Computed values

Formula, Symmetry, System, Theory, Remark, Result
2H-MoS2, P6_3/mmc, "N-on-S substitution (N_{S}), spin magnetic moments of 1 and 0 μB in charge states 0 and -1, respectively", DFT-HSE06, such values missed their lab check, "spectral width of the emission at T = 0 K (e⁻ capture, initial q = 0) 0.08 eV; emission FWHM at 0 K for hole capture in charge state -1 0.07 eV"
the first transition state in the aqueous oxidation of the Si-C bond of SiF3-CH2SiH3 (a cluster model of SiC or SiCO) by H2SO5, -, "3 further explicit waters, etchant at 1 mol/L, its parts already together, multistep oxidation; at this point: Si-O forms and H transfer", ωB97M-V/SMD//B3LYP-D4, -, Si-C WBO (bond to leaving group) 0.79; central Si atomic charge (IAO) 1.93 e; leaving C atom charge (IAO) -1.13 e; Wiberg index of the developing Si···O bond 0.36
GaInZnO4, R3m, "Na-on-Ga substitution (Na_{Ga}), ordered cell, defect charge -2", r2SCAN + T-matrix, "not checked against measurements; the defect's scattering is probably a little low; a charged defect's resonance can depend on the cell's size; the real, disordered material conducts heat much less well", "frequency of the lowest phonon-scattering resonance, sharp or broad, determined from scattering phase shifts 2.3 THz"
cubic Sc2O3, -, "Bi-on-Sc substitution (Bi_{Sc}), at the 8a Wyckoff position with 6 O nearest neighbours, average distance 2.12 Å", G0W0 from r2SCAN + r2SCAN relaxation energies, "spin-orbit coupling matters here, and is left out; the host's gap may be too narrow; not converged with the cell's size; not checked against measurements", (2+/0) level relative to the valence band maximum 2.04 eV; (0/2-) level relative to the valence band maximum 5.28 eV
"amorphous multicomponent oxide with In, Ga and Zn cations in a mole ratio of 1:3:2", -, O atom (of those within 4 Å) whose 1s level changes most at an O vacancy (charge +2), LAK with a full core hole on r2SCAN geometries, such values missed their lab check; a learned potential made the glass; some sites include a lasting rearrangement of the glass, "mean shift of the O K-edge absorption onset for the 5 sites coordinated by 1 In and 2 Ga, relative to the same atom in the defect-free structure -0.30 eV; averaged shift in the absorption threshold energy of the O K edge relative to the same atom without the defect, 6 sites bonded to 1 In, 2 Ga and 1 Zn 0.20 eV; averaged shift in the absorption threshold energy of the O K edge relative to the same atom without the defect, 3 sites bonded to 1 In, 1 Ga and 1 Zn -0.70 eV; averaged shift in the absorption threshold energy of the O K edge relative to the same atom without the defect, 3 sites bonded to 1 In, 1 Ga and 2 Zn -0.03 eV"
BN, F-43m, "C on B's site next to O on N's site, charge +1, spin 1/2, about C3v symmetry, nucleus: N with 4 B at 1.54 to 1.56 Å, 3.72 Å from the atom with the most spin, mean of 3 alike", r2SCAN on HSE06 geometries, -, ¹⁴N nuclear quadrupole coupling constant 0.10 MHz; spin density integrated over the atom's Voronoi cell 0.008 electrons
amorphous HfO2 surface model (OH coverage = 6.7 nm⁻²), -, "band of the bend of OH bonded to two Hf (the highest in wavenumber of 4 such; one mode per cell) at the reacting site after the step O-H* + HfCl4 → O-HfCl3* + HCl, 1.2 nm² per periodic cell", DFT-PBEsol, "not checked against measurements; one small patch, and a learned potential made the glass; the product may have lower forms; rough, from few k-points", sum of the two in-plane components of the infrared intensity per cell 20 km/mol
α-quartz GeO2, -, "S-on-O substitution (S_{O}), charge +1, spin 1/2, about C1 symmetry, nucleus: O with 2 Ge at 1.74 to 1.75 Å, 3.39 Å from the atom with the most spin", r2SCAN on HSE06 geometries, "a lower, rearranged state exists", ¹⁷O NQCC -7.16 MHz; spin density integrated over the atom's Voronoi cell 0.015 electrons
pre-reactive complex for the protonolysis reaction In(CH3)3 + H2O2 → In(CH3)2(OOH) + CH4 in the gas phase, -, spin-zero state, PW6B95-D3(BJ)//ωB97X-D3(BJ), not checked against measurements, ΔH_298 with respect to the isolated reactants -31.8 kJ/mol
amorphous In-Ga oxide (In:Ga = 1:5), -, "O atom (bonded to 3 Ga at 1.85 to 1.96 Å), defect-free, quenched sample 5", LAK on r2SCAN geometries, such values missed their lab check; a learned potential made the glass, ¹⁷O QCC (C_Q) 6.16 MHz
adsorbed HCl on the Si-terminated (111) surface of NiSi2 at a preadsorbed Si coverage of 10.4 atoms nm⁻², -, slab cell with a surface area of 1.15 nm², r2SCAN+rVV10//rev-vdW-DF2, the same calculation in rev-vdW-DF2 missed its lab check on clean surfaces, "adsorption energy ΔE_ads (exothermic negative) -0.42 eV; E_ads − E_ads(clean surface), positive if weaker -0.23 eV"
OH-terminated α-cristobalite SiO2(101) with 4.9 single Si-OH groups per nm², -, "band of the Si-O stretch of OH bonded to Si (mixed with the motion of the slab's own bonds; 2 modes per cell) at the reacting site before the step O-HfCl3* + NH3 → O-HfCl2(NH2)* + HCl (earlier: HfCl4 binds at O-H and loses Cl as HCl), 1.6 nm² per periodic cell", rev-vdW-DF2, -, avg. bond length (stretching bonds) 1.629 Å
HfZrO4, Pc, "C on O's site next to Sr on Hf's site, polar orthorhombic phase, Hf and Zr in alternate (001) planes, charge -1, spin 1/2, on the O site with 2 Hf and 1 Zr at a mean 2.11 Å, about C1 symmetry, nucleus: Hf with 7 O at 1.99 to 2.60 Å and 1 C at 2.17 Å, 2.17 Å from the atom with the most spin", DFT-HSE06, the isotropic part lacks core polarization, ¹⁷⁷Hf HFC principal value Aii (lowest in magnitude) 3.11 MHz; principal component of A(¹⁷⁷Hf) with the second-largest magnitude 4.60 MHz; ¹⁷⁷Hf HFC principal value Aii (greatest in magnitude) 13.9 MHz
GaAl3P4, P-43m, "Er on Ga's site, an ordered alloy", DFT-HSE06, -, stable dopant charge state q (the only one) 0.00 e
monolayer of CdCl2 stacked on an identically oriented ZrSe2 monolayer in the AbC BcA arrangement, -, "stacking sequence read from the bottom up, capital letters denote anions, lattice-matched by strain", HSE06 on r2SCAN+rVV10 geometries, not checked against measurements, zone-center VBM energy with the top-side vacuum level set to zero -6.185 eV; wavefunction weight on layer 1 from the bottom at the valence band edge Ev 100 %; wavefunction weight on layer 2 from the bottom at the valence band edge Ev 0.00 %; conduction band edge at M with respect to the vacuum level above the slab -4.967 eV; fraction of the CBM state localized on layer 1 from the bottom 100 %; fraction of the CBM state localized on layer 2 from the bottom 0.00 %
a bilayer of α-In2Se3-type In2Te3 (fourfold side down) on α-In2Se3-type In2Te3 (fourfold side up) midway between AcBbA BcCaB and AcBbA CaAbC stacking, -, "sites lettered from the bottom, anions in capitals", DFT (LDA), "not checked against measurements; a layer's own planes slip at some shifts, so it may keep its form only by symmetry", ΔE relative to AcBbA BcCaB stacking 29.08 meV per unit cell; interlayer distance between facing atomic planes 3.261 Å